Computed values

With PET-OMat-S (machine-learned potential), we obtain for NbIrIn [P-62m, hexagonal] a cell volume per atom of 17.6 A^3/atom.

With r²SCAN, we obtain for YbPdLi₄ [F-43m, cubic] a mass density of 4.726 g/cm³, a ⟨d_NN⟩ of 2.786 Å, a length of lattice vector a of 7.558 Å and a mean distance d_avg of the 6 nearest atoms from the Li site of 2.672 Å.